{"compound": "Ba2IrPtSe6", "space_group": "No. 225", "system": "under 6 GPa", "method": "LAK", "electronic DOS in a window of about ±0.2 eV centered on the Fermi energy [states/eV per atom]": 1.017}
{"compound": "CrPt9Cu2", "space_group": "P4/mmm", "method": "MACE-MPA-0 (machine-learned potential)", "lowest q = 0 optical phonon frequency ν_opt (minus sign if imaginary) [cm-1]": 59.39}
{"compound": "TiCo4Ge3", "space_group": "No. 139", "system": "+2.4% (001) biaxial strain, out-of-plane dimension fixed", "method": "PET-OMat-S (machine-learned potential)", "strain energy [meV atom⁻¹]": 13.97, "avg. in-plane stress (+ = tension) [GPa]": 7.203}
{"compound": "ZnGa3", "space_group": "P4/mmm", "system": "+1.5% uniaxial strain along [110], other dimensions held", "method": "r²SCAN", "electronic DOS in a window of about ±0.2 eV centered on the Fermi energy [states/eV per atom]": 0.375, "Fermi velocity averaged over the Fermi surface [10⁵ m/s]": 12.50, "uniaxial normal stress (compression negative) [GPa]": 1.540}
{"compound": "Sr3BiO6", "space_group": "No. 148", "system": "-0.5% strain applied along the [0001] axis", "method": "OFR2", "remark": "doubtful: the average over energy may be far from the value at the Fermi level itself, and can even change the other way", "electronic DOS in a window of about ±0.2 eV centered on the Fermi energy [states/eV per atom]": 1.234}
{"compound": "MnFe2Ni", "space_group": "No. 123", "system": "(001)-plane biaxial strain: -1.6%", "method": "PBEsol", "remark": "doubtful", "mean atomic volume [Å³ per atom]": 10.3}
{"compound": "HfZr3O8", "space_group": "C222", "system": "on the lattice of HfTi3O8", "method": "WC", "calculated electronic band gap [eV]": 3.98}
{"compound": "CoPt2Ni5", "space_group": "No. 139", "system": "ε = +1.5% along [001], all other strain components zero", "method": "OFR2", "magnetic moment [μ_B/atom]": 0.71}